First-principles data

Y-Fe-Co compound YFeCo₂ [R-3m] by DFT (PBE) → magnetic moment per atom 1.12 μ_B/atom
ReCo3P2 [Pmn21] by DFT (r2SCAN) → magnetic moment per atom 0.00 μ_B/atom
lithium iron selenide (LiFeSe₂) [Pna2₁] by DFT (r2SCAN) → magnetic moment per atom 0.00 μ_B/atom
SiH₂Br₂ [Cmc2₁] by r²SCAN+D4 → magnetic moment per atom 0.00 μ_B/atom
MgPo [P6₃mc] by DFT (r2SCAN) → magnetic moment per atom 0.00 μ_B/atom
calcium zinc silicide (Ca₃Zn₄Si₂) [Imm2] by DFT (r2SCAN) → magnetic moment per atom 0.00 μ_B/atom
Ce-Sm-Rh-In compound CeSmRh₄In₂ [R-3m] by DFT (PBE) (remark: 4f moments left out) → magnetic moment per atom 0.00 μ_B/atom
Sr₂H₃Cl [P-3m1] by r²SCANh → magnetic moment per atom 0.00 μ_B/atom
BaHF3 [Pna21] by DFT (PBE) → magnetic moment per atom 0.00 μ_B/atom
strontium arsenide (SrAs₃) [C2/m] by DFT (PBE) → magnetic moment per atom 0.00 μ_B/atom
sodium tin sulfide (Na₄SnS₄) [P-42₁c] by DFT (r2SCAN) → magnetic moment per atom 0.00 μ_B/atom
copper chromium selenide (CuCrSe₂) [P3m1] by DFT (r2SCAN) → magnetic moment per atom 0.00 μ_B/atom
barium cadmium uranium oxide (Ba₂CdUO₆) [Fm-3m] by DFT (r2SCAN) → magnetic moment per atom 0.00 μ_B/atom
Sr₃Fe₂O₄F₄ [Imm2] by r²SCAN+U → magnetic moment per atom 0.00 μ_B/atom
lutetium nickel carbide (LuNiC) [P4₂/mmc] by DFT (r2SCAN) → magnetic moment per atom 0.00 μ_B/atom
cesium copper fluoride (CsCuF₆) [R-3m] by DFT (r2SCAN) → magnetic moment per atom 0.00 μ_B/atom
PbLuO2F [P21/c] by r²SCAN+rVV10 → magnetic moment per atom 0.00 μ_B/atom
Na₂Ge₃O₆ [R-3] by DFT (r2SCAN) → magnetic moment per atom 0.00 μ_B/atom
lutetium molybdenum oxide (Lu₂Mo₃O₁₂) [C2/c] by DFT (r2SCAN) → magnetic moment per atom 0.00 μ_B/atom
tin niobium sulfide (SnNb₃S₆) [P-3m1] by DFT (r2SCAN) → magnetic moment per atom 0.00 μ_B/atom
Re-Ir-Ga compound ReIrGa₄ [F222] by DFT (r2SCAN) → magnetic moment per atom 0.00 μ_B/atom
ε-Ni₃N by DFT (r2SCAN) → magnetic moment per atom 0.00 μ_B/atom
gold niobium sulfide (AuNbS₂) [P6₃/mmc] by DFT (r2SCAN) → magnetic moment per atom 0.00 μ_B/atom
HoScS2 [R-3m] by DFT (PBE) (remark: 4f moments left out) → magnetic moment per atom 0.00 μ_B/atom
NaYF4 [I41/amd] by DFT (PBE) → magnetic moment per atom 0.00 μ_B/atom
europium zinc aluminum oxide (EuZnAlO₄) [R3m] by DFT (r2SCAN) (remark: the magnetic order is undecided) → magnetic moment per atom 0.86 μ_B/atom
InAl4As5 [P21] by DFT (r2SCAN) → magnetic moment per atom 0.00 μ_B/atom
Mn₂AsF [P-6m2] by DFT (r2SCAN) → magnetic moment per atom 0.00 μ_B/atom
barium neodymium chromium oxide (BaNdCr₂O₆) [Fm-3m] by DFT (PBE) (remark: 4f moments left out) → magnetic moment per atom 0.00 μ_B/atom
lanthanum osmium iodide (LaOsI) [P-3m1] by vdW-DF-cx → magnetic moment per atom 0.00 μ_B/atom
cesium potassium indium antimonide (Cs₂KInSb₂) [Ibam] by DFT (PBE) → magnetic moment per atom 0.00 μ_B/atom
Tl2AuCrF6 [Fm-3m] by r²SCAN+U → magnetic moment per atom 0.00 μ_B/atom